OH-terminated amorphous SiO<sub>2</sub> (4.1 OH nm⁻²), reaction Ru(tmm)(CO)3 → Ru(tmm)(CO)2* + CO (Ru(tmm)(CO)3 = tricarbonyl(trimethylenemethane)ruthenium) at a full inhibitor layer of trimethoxy(phenyl)silane (bound by SiPh(OMe)3 + H* → SiC8H11O2* + CH4O; 2.1 per nm²), 1.45 nm² supercell
functional: HSE06-D3(BJ)//r2SCAN+rVV10
remark: not checked against measurements; one patch of a glass that a learned potential made; the slab has a lower form
transition-state energy (relative to the separated reactants): 2.03 eV
activation barrier (from the adsorbed state): 2.72 eV
shift of the transition-state energy by the inhibitor (inhibited less uninhibited surface, each at its best site): 1.08 eV
reaction energy (from the separated reactants to the adsorbed products): 1.62 eV
reaction energy (from the separated reactants to the separated products): 1.80 eV